{"compound": "low-density a-InGaZnO₄ (ρ = 5.24 g/cm³)", "system": "O atom (bonded to 2 Ga and 1 Zn; 2.51 Å from the defect) at interstitial H (charge -1; as a hydroxyl; nearest metals Ga at 2.5 Å, Ga at 2.7 Å, In at 2.7 Å, Ga at 3.3 Å and Zn at 3.3 Å)", "method": "LAK on r2SCAN geometries", "remark": "such values missed their lab check; a learned potential made the glass; metals trap two of the electrons, and in HSE06 such forms are almost never as stable as charge +1; includes a lasting rearrangement of the glass", "C_Q(¹⁷O) [MHz]": 5.99}
{"compound": "(101) surface of α-cristobalite SiO₂ with a single-silanol density of 4.9 nm⁻²", "system": "Se atom (in C6H17HfN2Se; bonded to H and Hf; accepting an H bond from O) of the adsorbed product of the step O-Hf(NEtMe)3* + H2Se → O-Hf(NEtMe)2(SeH)* + HNEtMe (earlier: Hf(NEtMe)4 binds at O-H and loses NEtMe as HNEtMe), adsorption density 0.61 nm⁻²", "method": "r2SCAN ΔSCF on r2SCAN+rVV10 geometries", "remark": "not checked against measurements; the product may have lower forms", "Se 3d5/2 binding energy shift relative to Se bonded to 2 H in gas-phase H₂Se [eV]": -2.52, "Se 3d5/2 binding-energy shift excluding final-state relaxation, relative to Se coordinated to 2 H in gaseous H₂Se [eV]": -0.78, "electronic relaxation part of the selenium 3d5/2 XPS shift, referenced to Se attached to 2 H in H₂Se vapour [eV]": -1.74}